DFT results

gaseous Si(vinyl)Cl3⁺, doublet, cation of: trichloro(vinyl)silane / ωB97X-D3(BJ) / largest Cl-Si-Cl angle 115 degrees